First-principles data

non-crystalline In–Ga–Zn oxide with [In]:[Ga]:[Zn] = 1:3:6, Zn atom (neighbours O at 1.97, 2.00, 2.03 and 2.08 Å; nearest metal Ga at 3.02 Å; 4.73 Å from the defect) at an O vacancy (charge +1; the missing O was bonded to 1 Ga and 3 Zn; nearest metals Zn at 1.7 Å, Zn at 1.9 Å, Zn at 2.2 Å, Zn at 2.9 Å and Ga at 2.9 Å)
functional: HSE06 on r²SCAN geometries
remark: a learned potential made the glass; this form is never the stable one in HSE06
site-projected s spin magnetisation (PAW sphere): 0.002 electrons
p-orbital spin population in the atom's PAW sphere: 0.001 electrons
atomic d spin population ρ_d within the PAW radius: 0.001 electrons

the gas-phase dissociation SbCl2(SMe) → SbCl(SMe) + Cl
functional: CCSD(T)//ωB97X-D3(BJ)
remark: not checked against measurements
bond dissociation energy at 0 K: 3.38 eV

cubic diamond (carbon), vacancy–boron defect pair (V(C)–B(C)), charge -1, spin 1, about C3v symmetry, nucleus: C with 3 C at 1.50 to 1.51 Å, with the most spin, mean of 3 alike
functional: r²SCAN on HSE06 geometries
net spin within the atom's Voronoi cell: 0.547 electrons

copper (space group Fm-3m), Cl adatom on the (100) surface, unreconstructed, with the step along [011], on the vicinal (9 -1 1) surface with terraces 11.4 Å wide, one Cl per 7.6 Å of step, with Cl at the step, bonded to 2 Cu of the step's edge
functional: DFT (PBEsol)
remark: converged only to about 0.04 eV
work function minus that of the bare surface: 0.44 eV

reaction Ta(N(CH3)2)2(NH)* → Ta(N(CH3)2)(NH)* + N(CH3)2* on N-terminated ε-TaN(10-11)
functional: harmonic transition-state theory on optB88-vdW//rev-vdW-DF2
remark: the same calculation in rev-vdW-DF2 missed its lab check on barriers
log10(k_1/s⁻¹), forward step, T = 200 °C: 1.7
log10(k_1/s⁻¹), forward step, T = 300 °C: 3.7
log10(k_1/s⁻¹), forward step, T = 400 °C: 5.2
log10 of the backward rate constant in site⁻¹ s⁻¹ at 300 °C and unit coverages: 6.7

gaseous MoCl3Br2⁻, triplet, anion of: dibromotrichloromolybdenum
functional: ωB97X-D3(BJ)
Mo–Cl interatomic distance (central atom to ligand): 2.259 Å
Mo–Br interatomic distance (central atom to ligand): 2.526 Å
θ_Br-Mo-Br: 180 degrees
Br–Mo–Cl valence angle: 90 degrees
θ_Cl-Mo-Cl: 120 degrees

α-cristobalite SiO2(101) surface with 4.9 single silanol groups per nm², band of the symmetric C-H stretch of CH2 bonded to C and N (the lower in wavenumber of 2 such; one mode per cell) at the reacting site after the step O-H* + Hf(NEtMe)4 → O-Hf(NEtMe)3* + HNEtMe, 1.6 nm² cell
functional: rev-vdW-DF2
remark: the product may have lower forms
average length of the stretching bonds: 1.114 Å

a 3-atom Mo cluster on monolayer MoTe2, lowest form found, unreacted with the surface
functional: rev-vdW-DF2
remark: the same calculation in r2SCAN+rVV10 missed its lab check; an atom lies within the surface; includes the cost of raising sunken adatoms to the surface; rests on an intact structure that is metastable against reacting with the surface; the flat form isn't level
energy required to detach a single atom from the cluster onto the bare surface as an isolated adatom: 0.14 eV

a free-standing (001) film of 6 cation layers cut from polar orthorhombic (Pca21) Hf0.5Zr0.5O2, polar axis c, Hf and Zr in alternate planes, with 2 H2O taken up on each face per 26 Å² cell, faces named by its polarization as cut
functional: LDA on r²SCAN+rVV10 geometries
remark: the same calculation in r2SCAN+rVV10 missed its lab check; the film left that phase as it relaxed, and what it became depends on the search; rough, as the bare film leaves this phase
average adsorption energy E_ads per H2O molecule, referenced to the clean slab (negative if favourable): -2.166 eV

Cu solute at the (11-22)[1-100] symmetrical tilt grain boundary in hcp Ru, substituting on the most open Ru site, one solute atom per 0.95 nm²
functional: r2SCAN meta-GGA
remark: this method missed its lab check
segregation energy ΔE_seg from a bulk Ru substitutional site (negative if bound): -0.25 eV

o-phase Hf0.5Zr0.5O2(100) on an amorphous SiO2 layer, O atom (bonded to 1 Si at 1.65 Å, 1 Hf at 2.22 Å and 1 Zr at 2.30 Å; 3.8 Å from the defect's centre; at the interface) at an O vacancy (charge +2; 0.4 Å into the orthorhombic Hf0.5Zr0.5O2 from the interface) in a stack
functional: HSE06 ΔSCF
remark: atoms' shifts narrowly missed their lab check; one small model of the interface; the alloy is an ordered stand-in; atoms move off their sites
O 1s BE shift vs. the same atom without the defect: 1.08 eV

bixbyite indium oxide (space group Ia-3), tantalum substitutional on indium (Ta(In)), on the 24d site with 6 O neighbours at a mean 2.19 Å, with the pure elements as reservoirs
functional: rev-vdW-DF2 with HSE06 band edges
remark: not checked against measurements
defect formation energy at mid-gap: -6.29 eV
most stable charge state with the Fermi level at midgap: 2 e